Calculated properties

| Compound | Space group | Case | Functional | Remark | Result |
|---|---|---|---|---|---|
| Si$_{2}$N$_{2}$O (disilicon dinitride oxide) | Cmc2$_{1}$ | F–N defect pair (F$_\text{O}$–N$_\text{O}$), charge +1, spin 1/2, about Cs symmetry, nucleus: Si with 3 N at 1.68 Å and 1 F at 1.78 Å, 3.17 Å from the atom with the most spin, mean of 2 alike | HSE06 | - | Voronoi spin population of the atom 0.000 electrons |
| rutile tin dioxide | P4$_{2}$/mnm | Ta–vacancy defect pair (Ta$_\text{Sn}$–V$_\text{Sn}$), charge -2, spin 1/2, about C1 symmetry, nucleus: Ta with 6 O at 1.82 to 2.15 Å, part of the defect, 5.03 Å from the atom with the most spin | r2SCAN on HSE06 geometries | - | Voronoi spin population of the atom 0.000 electrons |
| monoclinic hafnia | P2$_{1}$/c | Sn–O defect pair (Sn$_\text{Hf}$–O$_\text{i}$), charge -1, spin 1/2, about C1 symmetry, nucleus: Hf with 7 O at 2.04 to 2.25 Å, 3.19 Å from the atom with the most spin | DD-PBE0 on HSE06 geometries | this charge is never the stable one | Voronoi spin population of the atom -0.006 electrons |
| ZrSiO$_{4}$ (zirconium silicate) | I4$_{1}$/amd | F–La defect pair (F$_\text{O}$–La$_\text{Zr}$), charge +1, spin 1/2, about C1 symmetry, nucleus: La with 7 O at 2.25 to 2.46 Å and 1 F at 2.41 Å, part of the defect, 4.87 Å from the atom with the most spin | PBEsol on HSE06 geometries | the defect's images may have set the spin's place | Voronoi spin population of the atom 0.006 electrons |
| zinc-blende GaP | F-43m | Si on P's site, charge 0, spin 1/2, about Cs symmetry, nucleus: Si with 4 Ga at 2.36 to 2.45 Å, part of the defect and with the most spin | PBEsol on HSE06 geometries | probably depends on the cell's size; sensitive to the k-mesh | Voronoi spin population of the atom 0.126 electrons |
| bixbyite In2O3 | Ia-3 | Mg on In's site next to Mo on In's site, charge +1, spin 1/2, on the In site with 6 O at a mean 2.18 Å and the In site with 6 O at a mean 2.19 Å, about C1 symmetry, nucleus: In with 6 O at 2.12 to 2.29 Å, 3.34 Å from the atom with the most spin | HSE06 | - | Voronoi spin population of the atom 0.011 electrons; local s-channel spin population (PAW-sphere projection) 0.009 electrons; PAW-sphere p spin population of the atom 0.005 electrons; d contribution to the site's PAW-sphere spin magnetisation 0.001 electrons |
| diamond cubic Si | Fd-3m | Ag on Si's site, charge +1, spin 1, about Cs symmetry, nucleus: Ag with 4 Si at 2.47 to 2.54 Å, part of the defect, 2.49 Å from the atom with the most spin | DD-PBE0 on HSE06 geometries | the ground state is unsure | Voronoi spin population of the atom 0.285 electrons |
| rutile titanium dioxide | P4$_{2}$/mnm | Ni on the Ti site (Ni$_\text{Ti}$), charge -2, spin 1, about D2h symmetry, nucleus: Ti with 6 O at 1.87 to 2.00 Å, 3.54 Å from the atom with the most spin, mean of 4 alike | r2SCAN on HSE06 geometries | - | Voronoi spin population of the atom 0.012 electrons |
| 4H-SiC | P63mc | Au on Si's site, 4H polytype, charge 0, spin 3/2, on the hexagonal site of Si, about C3v symmetry, nucleus: Si with 4 C at 1.85 to 1.89 Å, 3.11 Å from the atom with the most spin, mean of 6 alike | r2SCAN on HSE06 geometries | - | Voronoi spin population of the atom 0.016 electrons |
| wurtzite GaN | P63mc | Fe on Ga's site next to P on N's site, charge 0, spin 5/2, about C3v symmetry, nucleus: P with 3 Ga at 2.22 Å and 1 Fe at 2.25 Å, part of the defect, 2.25 Å from the atom with the most spin | HSE06 | - | Voronoi spin population of the atom 0.183 electrons; local s-channel spin population (PAW-sphere projection) 0.016 electrons; PAW-sphere p spin population of the atom 0.094 electrons; d contribution to the site's PAW-sphere spin magnetisation 0.006 electrons |
| HfSiO$_{4}$ (hafnium silicate) | I4$_{1}$/amd | Y on the Hf site (Y$_\text{Hf}$), charge 0, spin 1/2, about C1 symmetry, nucleus: Hf with 8 O at 2.04 to 2.29 Å, 2.11 Å from the atom with the most spin | PBEsol on HSE06 geometries | the defect's images may have set the spin's place | Voronoi spin population of the atom -0.008 electrons |
| zincblende Si$_{0.5}$Ge$_{0.5}$ | F-43m | Ga–H defect pair (Ga$_\text{Si}$–H$_\text{i}$), an ordered alloy, charge -1, spin 1/2, about Cs symmetry, nucleus: Ge with 4 Si at 2.39 to 2.40 Å, 5.8 Å from the atom with the most spin, mean of 2 alike | HSE06 | this charge is never the stable one; probably depends on the cell's size | Voronoi spin population of the atom 0.011 electrons; local s-channel spin population (PAW-sphere projection) 0.005 electrons; PAW-sphere p spin population of the atom 0.002 electrons |
| wurtzite AlN | P63mc | Sr on Al's site, charge +2, spin 3/2, about Cs symmetry, nucleus: Sr with 5 N at 2.26 to 2.93 Å, part of the defect, 2.3 Å from the atom with the most spin | PBEsol on HSE06 geometries | the ground state is unsure | Voronoi spin population of the atom 0.145 electrons |
| monoclinic ZrO2 | P21/c | Cl on O's site next to La on Zr's site, charge -1, spin 1/2, on the O site with 3 Zr at a mean 2.09 Å, about C1 symmetry, nucleus: Cl with 2 Zr at 2.46 to 2.49 Å, 2 O at 2.60 to 2.67 Å and 1 La at 2.78 Å, part of the defect, 2.49 Å from the atom with the most spin | r2SCAN on HSE06 geometries | - | Voronoi spin population of the atom 0.013 electrons |
| zincblende indium phosphide | F-43m | In on the P site (In$_\text{P}$), charge +3, spin 1/2, about Cs symmetry, nucleus: In with 3 P at 2.49 to 2.56 Å and 1 In at 2.87 Å, 2.87 Å from the atom with the most spin, mean of 2 alike | r2SCAN on HSE06 geometries | this charge is never the stable one | Voronoi spin population of the atom 0.139 electrons |
| ordered Hf$_{0.5}$Zr$_{0.5}$O$_{2}$ | Pc | Si–Si defect pair (Si$_\text{Hf}$–Si$_\text{Hf}$), polar orthorhombic phase, Hf and Zr in alternate (001) planes, charge -1, spin 1/2, about C1 symmetry, nucleus: Hf with 7 O at 2.04 to 2.33 Å, 3.53 Å from the atom with the most spin | PBEsol on HSE06 geometries | this charge is never the stable one | Voronoi spin population of the atom 0.014 electrons |
| quartz-type germania | - | Y–Y defect pair (Y$_\text{Ge}$–Y$_\text{Ge}$), charge -1, spin 1/2, about C1 symmetry, nucleus: O with 2 Ge at 1.77 to 1.93 Å and 1 Y at 2.37 Å, part of the defect, 2.42 Å from the atom with the most spin | r2SCAN on HSE06 geometries | this charge is never the stable one | Voronoi spin population of the atom 0.060 electrons |
| C | Fd-3m | Mg on C's site next to Sn on C's site, charge +1, spin 1/2, about Cs symmetry, nucleus: C with 4 C at 1.53 to 1.54 Å, 2.37 Å from the atom with the most spin, mean of 2 alike | r2SCAN on HSE06 geometries | - | Voronoi spin population of the atom 0.016 electrons |
| beta-silicon nitride | - | Ir interstitial defect (Ir$_\text{i}$), charge 0, spin 1/2, about C1 symmetry, nucleus: Si with 4 N at 1.72 to 1.77 Å, 2.69 Å from the atom with the most spin | HSE06 | - | Voronoi spin population of the atom -0.004 electrons; PAW-sphere p spin population of the atom -0.002 electrons |
| hexagonal lanthana | - | F–Zr defect pair (F$_\text{O}$–Zr$_\text{La}$), charge -1, spin 1/2, on the O site with 6 La at a mean 2.73 Å, about C1 symmetry, nucleus: La with 7 O at 2.40 to 3.01 Å, 3.74 Å from the atom with the most spin | DD-PBE0 on HSE06 geometries | the cell is far too small for this state | Voronoi spin population of the atom 0.108 electrons |
| corundum (aluminum oxide) | - | Ge–Hf defect pair (Ge$_\text{Al}$–Hf$_\text{Al}$), charge -1, spin 1/2, about C3 symmetry, nucleus: O with 4 Al at 1.81 to 2.02 Å, 4.2 Å from the atom with the most spin, mean of 3 alike | r2SCAN on HSE06 geometries | - | Voronoi spin population of the atom 0.003 electrons |
| antiferrodistortive STO | - | W on the Ti site (W$_\text{Ti}$), charge +1, spin 1/2, about C1 symmetry, nucleus: Ti with 6 O at 1.88 to 2.02 Å, 3.92 Å from the atom with the most spin | r2SCAN on HSE06 geometries | some of the distortion may be the host's own | Voronoi spin population of the atom 0.092 electrons |
| diamond-cubic Ge | Fd-3m | S on Ge's site next to Si on Ge's site, at the measured lattice, charge +1, spin 1/2, about Cs symmetry, nucleus: Ge with 4 Ge at 2.44 to 2.45 Å, 6.09 Å from the atom with the most spin, mean of 2 alike | r2SCAN on HSE06 geometries | - | Voronoi spin population of the atom 0.023 electrons |
| cubic yttria | Ia-3 | Ge–Hf defect pair (Ge$_\text{Y}$–Hf$_\text{Y}$), charge -1, spin 1/2, on the Y site with 6 O at a mean 2.28 Å and the Y site with 6 O at a mean 2.28 Å, about C1 symmetry, nucleus: O with 3 Y at 2.14 to 2.21 Å, 3.39 Å from the atom with the most spin | r2SCAN on HSE06 geometries | - | Voronoi spin population of the atom 0.027 electrons |